{"formula": "La2MgGeO6", "sg": "R-3", "case": "temperature: 300, mass of: O, mass: 4.0", "xc": "Boltzmann equation in r²SCAN, with O's mass set to 4", "wave-like tunneling fraction of the lattice thermal conductivity at 300 K from the Boltzmann transport equation in r2SCAN with the mass of one element altered [%]": 5.01, "Γ_4ph/Γ_total of heat-carrying phonons at 300 K (r2SCAN, BTE, mass of one element changed) [%]": 19.9, "κ-weighted median phonon MFP at 300 K with mass substitution on one element (Boltzmann transport, r2SCAN meta-GGA) [nm]": 43.9, "lattice thermal conductivity along the a axis at 300 K from the Boltzmann transport equation in r2SCAN with the atomic mass of one element changed [W/(m·K)]": 6.14, "b-direction κph at 300 K from the Peierls–Boltzmann equation at the r²SCAN level, with one element assigned a different atomic mass [W/(m·K)]": 6.14, "c-axis lattice thermal conductivity at 300 K from the Boltzmann transport equation in r2SCAN with the atomic mass of one element altered [W/(m·K)]": 7.94}
{"formula": "orthorhombic CdGeAsP", "sg": "I2_12_12_1", "case": "temperature: 300, mass of: P, mass: 74.9", "xc": "Boltzmann equation in r²SCAN, with P's mass set to 74.9", "wave-like tunneling fraction of the lattice thermal conductivity at 300 K from the Boltzmann transport equation in r2SCAN with the mass of one element altered [%]": 1.17, "Γ_4ph/Γ_total of heat-carrying phonons at 300 K (r2SCAN, BTE, mass of one element changed) [%]": 11.7, "κ-weighted median phonon MFP at 300 K with mass substitution on one element (Boltzmann transport, r2SCAN meta-GGA) [nm]": 272.8, "lattice thermal conductivity along the a axis at 300 K from the Boltzmann transport equation in r2SCAN with the atomic mass of one element changed [W/(m·K)]": 8.14, "b-direction κph at 300 K from the Peierls–Boltzmann equation at the r²SCAN level, with one element assigned a different atomic mass [W/(m·K)]": 8.35, "c-axis lattice thermal conductivity at 300 K from the Boltzmann transport equation in r2SCAN with the atomic mass of one element altered [W/(m·K)]": 8.30}
{"formula": "cubic ordered Cd0.75Zn0.25Se", "sg": "P-43m", "case": "temperature: 300, mass of: Zn, mass: 112.4", "xc": "Boltzmann equation in r²SCAN+rVV10, with Zn's mass set to 112.4", "wave-like tunneling fraction of the lattice thermal conductivity at 300 K from the Boltzmann transport equation in r2SCAN with the mass of one element altered [%]": 2.26, "Γ_4ph/Γ_total of heat-carrying phonons at 300 K (r2SCAN, BTE, mass of one element changed) [%]": 33.9, "κ-weighted median phonon MFP at 300 K with mass substitution on one element (Boltzmann transport, r2SCAN meta-GGA) [nm]": 125.5, "lattice thermal conductivity along the a axis at 300 K from the Boltzmann transport equation in r2SCAN with the atomic mass of one element changed [W/(m·K)]": 6.05, "b-direction κph at 300 K from the Peierls–Boltzmann equation at the r²SCAN level, with one element assigned a different atomic mass [W/(m·K)]": 6.05, "c-axis lattice thermal conductivity at 300 K from the Boltzmann transport equation in r2SCAN with the atomic mass of one element altered [W/(m·K)]": 6.05}
{"formula": "K2PdAs2", "sg": "Cmcm", "case": "temperature: 300, mass of: Pd, mass: 28.1", "xc": "Boltzmann equation in r²SCAN, with Pd's mass set to 28.1", "wave-like tunneling fraction of the lattice thermal conductivity at 300 K from the Boltzmann transport equation in r2SCAN with the mass of one element altered [%]": 12.00, "Γ_4ph/Γ_total of heat-carrying phonons at 300 K (r2SCAN, BTE, mass of one element changed) [%]": 14.0, "κ-weighted median phonon MFP at 300 K with mass substitution on one element (Boltzmann transport, r2SCAN meta-GGA) [nm]": 9.3, "lattice thermal conductivity along the a axis at 300 K from the Boltzmann transport equation in r2SCAN with the atomic mass of one element changed [W/(m·K)]": 0.75, "b-direction κph at 300 K from the Peierls–Boltzmann equation at the r²SCAN level, with one element assigned a different atomic mass [W/(m·K)]": 0.78, "c-axis lattice thermal conductivity at 300 K from the Boltzmann transport equation in r2SCAN with the atomic mass of one element altered [W/(m·K)]": 1.30}
{"formula": "chalcopyrite CuBSe2", "sg": "I-42d", "case": "temperature: 300, mass of: B, mass: 1.0", "xc": "Boltzmann equation in r²SCAN, with B's mass set to 1", "wave-like tunneling fraction of the lattice thermal conductivity at 300 K from the Boltzmann transport equation in r2SCAN with the mass of one element altered [%]": 2.15, "Γ_4ph/Γ_total of heat-carrying phonons at 300 K (r2SCAN, BTE, mass of one element changed) [%]": 6.8, "κ-weighted median phonon MFP at 300 K with mass substitution on one element (Boltzmann transport, r2SCAN meta-GGA) [nm]": 118.2, "lattice thermal conductivity along the a axis at 300 K from the Boltzmann transport equation in r2SCAN with the atomic mass of one element changed [W/(m·K)]": 7.22, "b-direction κph at 300 K from the Peierls–Boltzmann equation at the r²SCAN level, with one element assigned a different atomic mass [W/(m·K)]": 7.22, "c-axis lattice thermal conductivity at 300 K from the Boltzmann transport equation in r2SCAN with the atomic mass of one element altered [W/(m·K)]": 8.50}
{"formula": "IrSb2", "sg": "P21/c", "case": "temperature: 300, mass of: Ir, mass: 95.8", "xc": "Boltzmann equation in r²SCAN, with Ir's mass set to 95.8", "wave-like tunneling fraction of the lattice thermal conductivity at 300 K from the Boltzmann transport equation in r2SCAN with the mass of one element altered [%]": 0.49, "Γ_4ph/Γ_total of heat-carrying phonons at 300 K (r2SCAN, BTE, mass of one element changed) [%]": 3.8, "κ-weighted median phonon MFP at 300 K with mass substitution on one element (Boltzmann transport, r2SCAN meta-GGA) [nm]": 106.4, "lattice thermal conductivity along the a axis at 300 K from the Boltzmann transport equation in r2SCAN with the atomic mass of one element changed [W/(m·K)]": 20.43, "b-direction κph at 300 K from the Peierls–Boltzmann equation at the r²SCAN level, with one element assigned a different atomic mass [W/(m·K)]": 22.79, "c-axis lattice thermal conductivity at 300 K from the Boltzmann transport equation in r2SCAN with the atomic mass of one element altered [W/(m·K)]": 22.41}
{"formula": "orthorhombic CaZrO3", "sg": "Pnma", "case": "temperature: 300, mass of: Ca, mass: 144.2", "xc": "Boltzmann equation in r²SCAN, with Ca's mass set to 144.2", "wave-like tunneling fraction of the lattice thermal conductivity at 300 K from the Boltzmann transport equation in r2SCAN with the mass of one element altered [%]": 13.85, "Γ_4ph/Γ_total of heat-carrying phonons at 300 K (r2SCAN, BTE, mass of one element changed) [%]": 13.7, "κ-weighted median phonon MFP at 300 K with mass substitution on one element (Boltzmann transport, r2SCAN meta-GGA) [nm]": 37.8, "lattice thermal conductivity along the a axis at 300 K from the Boltzmann transport equation in r2SCAN with the atomic mass of one element changed [W/(m·K)]": 3.44, "b-direction κph at 300 K from the Peierls–Boltzmann equation at the r²SCAN level, with one element assigned a different atomic mass [W/(m·K)]": 3.72, "c-axis lattice thermal conductivity at 300 K from the Boltzmann transport equation in r2SCAN with the atomic mass of one element altered [W/(m·K)]": 3.63}
{"formula": "orthorhombic Mg2GaAsN4", "sg": "Pmn2_1", "case": "temperature: 300, mass of: Ga, mass: 114.8", "xc": "Boltzmann equation in r²SCAN, with Ga's mass set to 114.8", "wave-like tunneling fraction of the lattice thermal conductivity at 300 K from the Boltzmann transport equation in r2SCAN with the mass of one element altered [%]": 0.39, "Γ_4ph/Γ_total of heat-carrying phonons at 300 K (r2SCAN, BTE, mass of one element changed) [%]": 2.1, "κ-weighted median phonon MFP at 300 K with mass substitution on one element (Boltzmann transport, r2SCAN meta-GGA) [nm]": 315.9, "lattice thermal conductivity along the a axis at 300 K from the Boltzmann transport equation in r2SCAN with the atomic mass of one element changed [W/(m·K)]": 54.46, "b-direction κph at 300 K from the Peierls–Boltzmann equation at the r²SCAN level, with one element assigned a different atomic mass [W/(m·K)]": 38.03, "c-axis lattice thermal conductivity at 300 K from the Boltzmann transport equation in r2SCAN with the atomic mass of one element altered [W/(m·K)]": 54.66}
{"formula": "tetragonal Al2GeTe", "sg": "I-42d", "case": "temperature: 300, mass of: Al, mass: 69.7", "xc": "Boltzmann equation in r²SCAN+rVV10, with Al's mass set to 69.7", "wave-like tunneling fraction of the lattice thermal conductivity at 300 K from the Boltzmann transport equation in r2SCAN with the mass of one element altered [%]": 1.00, "Γ_4ph/Γ_total of heat-carrying phonons at 300 K (r2SCAN, BTE, mass of one element changed) [%]": 10.0, "κ-weighted median phonon MFP at 300 K with mass substitution on one element (Boltzmann transport, r2SCAN meta-GGA) [nm]": 124.2, "lattice thermal conductivity along the a axis at 300 K from the Boltzmann transport equation in r2SCAN with the atomic mass of one element changed [W/(m·K)]": 14.06, "b-direction κph at 300 K from the Peierls–Boltzmann equation at the r²SCAN level, with one element assigned a different atomic mass [W/(m·K)]": 14.06, "c-axis lattice thermal conductivity at 300 K from the Boltzmann transport equation in r2SCAN with the atomic mass of one element altered [W/(m·K)]": 13.45}
{"formula": "tetragonal KLiTe", "sg": "P4/nmm", "case": "temperature: 300, mass of: Li, mass: 39.1", "xc": "Boltzmann equation in r²SCAN, with Li's mass set to 39.1", "wave-like tunneling fraction of the lattice thermal conductivity at 300 K from the Boltzmann transport equation in r2SCAN with the mass of one element altered [%]": 5.47, "Γ_4ph/Γ_total of heat-carrying phonons at 300 K (r2SCAN, BTE, mass of one element changed) [%]": 13.5, "κ-weighted median phonon MFP at 300 K with mass substitution on one element (Boltzmann transport, r2SCAN meta-GGA) [nm]": 9.8, "lattice thermal conductivity along the a axis at 300 K from the Boltzmann transport equation in r2SCAN with the atomic mass of one element changed [W/(m·K)]": 1.91, "b-direction κph at 300 K from the Peierls–Boltzmann equation at the r²SCAN level, with one element assigned a different atomic mass [W/(m·K)]": 1.91, "c-axis lattice thermal conductivity at 300 K from the Boltzmann transport equation in r2SCAN with the atomic mass of one element altered [W/(m·K)]": 1.14}
{"formula": "orthorhombic CuGaSeS", "sg": "I2_12_12_1", "case": "temperature: 300, mass of: Cu, mass: 107.9", "xc": "Boltzmann equation in r²SCAN, with Cu's mass set to 107.9", "wave-like tunneling fraction of the lattice thermal conductivity at 300 K from the Boltzmann transport equation in r2SCAN with the mass of one element altered [%]": 2.16, "Γ_4ph/Γ_total of heat-carrying phonons at 300 K (r2SCAN, BTE, mass of one element changed) [%]": 11.5, "κ-weighted median phonon MFP at 300 K with mass substitution on one element (Boltzmann transport, r2SCAN meta-GGA) [nm]": 157.1, "lattice thermal conductivity along the a axis at 300 K from the Boltzmann transport equation in r2SCAN with the atomic mass of one element changed [W/(m·K)]": 4.51, "b-direction κph at 300 K from the Peierls–Boltzmann equation at the r²SCAN level, with one element assigned a different atomic mass [W/(m·K)]": 4.64, "c-axis lattice thermal conductivity at 300 K from the Boltzmann transport equation in r2SCAN with the atomic mass of one element altered [W/(m·K)]": 4.72}
{"formula": "rock-salt BaTe", "sg": "Fm-3m", "case": "temperature: 300, mass of: Te, mass: 55.0", "xc": "Boltzmann equation in r²SCAN, with Te's mass set to 55", "wave-like tunneling fraction of the lattice thermal conductivity at 300 K from the Boltzmann transport equation in r2SCAN with the mass of one element altered [%]": 0.54, "Γ_4ph/Γ_total of heat-carrying phonons at 300 K (r2SCAN, BTE, mass of one element changed) [%]": 12.4, "κ-weighted median phonon MFP at 300 K with mass substitution on one element (Boltzmann transport, r2SCAN meta-GGA) [nm]": 36.9, "lattice thermal conductivity along the a axis at 300 K from the Boltzmann transport equation in r2SCAN with the atomic mass of one element changed [W/(m·K)]": 6.17, "b-direction κph at 300 K from the Peierls–Boltzmann equation at the r²SCAN level, with one element assigned a different atomic mass [W/(m·K)]": 6.17, "c-axis lattice thermal conductivity at 300 K from the Boltzmann transport equation in r2SCAN with the atomic mass of one element altered [W/(m·K)]": 6.17}